DFT results

When a (121) slab of TiNi₆Zn₅ [#10] (spin-restricted) is calculated with r²SCAN, the specific surface energy is 1.7 J m⁻². When a (111) slab of Ca₃₂Ti₇MoN₃₂ [#1] is calculated with r²SCAN (remark: may be polar), the specific surface energy is 1.1 J m⁻². We ran r²SCAN on the (110) surface of CeCuGe2 [Cmcm] and found that its specific surface energy is 1.1 J m⁻². When a (112) slab of DyMn₂Si₂ [#139] is calculated with r²SCAN, the specific surface energy is 1.8 J m⁻². We ran r²SCAN on a (100) slab of Sr₅Sn₂As₆ [#55] (remark: may be polar) and found that its specific surface energy is 0.6 J m⁻². We ran r²SCAN on the (001) surface of HfCuSiAs [P4/nmm] and found that its specific surface energy is 1.4 J m⁻². When a (112̄2) slab of CrTi₂O₆ [#162] is calculated with PBEsol, the specific surface energy is 0.8 J m⁻². When a (101̄0) slab of NiAs-type magnesium telluride is calculated with r2SCAN+rVV10, the specific surface energy is 0.6 J m⁻². We ran r2SCAN+U+rVV10 on the (101) surface of MgCoO2 [P21/m] and found that its specific surface energy is 1.2 J m⁻². When a (001) slab of Sn₇RuW₈O₃₂ [#5] is calculated with r²SCAN, the specific surface energy is 0.5 J m⁻². We ran r²SCAN on a (100) slab of Au₈Zn₂Sb [#12] and found that its specific surface energy is 0.6 J m⁻². We ran r²SCAN on a (110) slab of gamma-iron and found that its specific surface energy is 2.4 J m⁻². Experimentally, Fe (γ, Fm-3m) has a mean surface energy of 2.1 J/m² (polycrystal).